First-principles data

According to r2SCAN+D3(BJ), C12H8O4S4 (#20) has an electron effective mass of 1.80 electron masses.